Computed values

## half-Heusler AuSnY, Sn-119 Moessbauer spectrometry
r²SCAN results
Sn isomer shift relative to CaSnO3 or SnO2: 1.74 mm/s
Sn quadrupole splitting: 0.00 mm/s